Simulation summary

Crystal & Case & Functional & Closest Bi···Bi contact within the cluster [Å] & Closest contact with a surface Te atom [Å] & net Bader charge of the cluster [e] & μ_spin(cluster), Hirshfeld [Bohr magnetons] & Cluster–support adhesion energy, E_adh (gas-phase cluster fixed in the adsorbed geometry as reference, positive for binding) [eV] \\
\hline
monolayer MoTe2 with an adsorbed Bi_4 cluster & lowest flat-lying form & r2SCAN+rVV10 & 2.94 & 3.73 & 0.12 & 0.1 & 0.86 \\